Simulation summary

| compound | space group | case | functional | DOS within ~0.4 eV of E_F [states/eV per atom] |
|---|---|---|---|---|
| Nb3In | Pm-3n | Na substituting for In, 1 in 8 | HSE06 | 0.876 |